With GGA-PBEsol, we obtain for CrNi$_{2}$Te$_{4}$ in C2/m, monoclinic a density of 8.004 g/cm³, a mean distance to the nearest neighbour of 2.574 Å, a lattice constant a of 12.62 Å, a lattice constant b of 3.878 Å, a lattice constant c of 6.677 Å and a β of the conventional cell of 120.3 °.
Calculations on MgZn$_{2}$SeTe$_{2}$ in P3m1, trigonal with r²SCAN yield a density of 4.829 g/cm³, a mean distance to the nearest neighbour of 2.602 Å, a lattice constant a of 4.287 Å, a lattice constant c of 10.57 Å and a mean distance from the Mg site to its 4 nearest neighbours of 2.681 Å.
With r²SCAN, we obtain for Zr$_{2}$PdLi$_{3}$Al$_{2}$ in P3m1, trigonal a density of 4.473 g/cm³, a mean distance to the nearest neighbour of 2.618 Å, a lattice constant a of 4.396 Å, a lattice constant c of 8.067 Å and a mean distance from the Li site to its 11 nearest neighbours of 2.787 Å.
Calculations on Ca$_{2}$CrVO$_{6}$ in C2/m, monoclinic with r²SCAN yield a density of 4.330 g/cm³, a mean distance to the nearest neighbour of 1.973 Å, a lattice constant a of 9.199 Å, a lattice constant b of 5.326 Å, a lattice constant c of 5.368 Å and a β of the conventional cell of 125.5 °.